{"compound": "V_O + 2F defect close to the SiO2/GaN(1-100) interface", "system": "0.7 Å into the a-SiO2 from interface 1", "method": "HSE06 hybrid DFT", "remark": "one site in one model; not checked against measurements", "Eb relative to 2 free F atoms (positive if bound), at fixed charge q = +1 [eV]": 9.07, "Eb relative to 2 free F atoms (positive if bound), at fixed charge q = 0 [eV]": 9.26, "binding energy relative to 2 free F atoms (positive if bound), Fermi level at the VBM of GaN [eV]": 8.75, "binding energy of 2 F atoms with respect to free atoms, positive for bound, Fermi level at the middle of the GaN band gap [eV]": 9.26, "binding energy vs. 2 free F atoms (bound if > 0), Fermi energy at the conduction-band minimum of GaN [eV]": 9.26}